Calculated properties

According to r²SCAN, rhombohedral Ni3Cu2Ge2 (space group R-3m) has a states at the Fermi level of 0.44 per eV per atom.